Task: estimate the WC result for Na2TaNbO6 (space group R3) (remark: doubtful: the cell and its end members may not have kept one structure).
Answer: energy of mixing from NaNbO3 and NaTaO3 in the R3c structure 3.106 meV/atom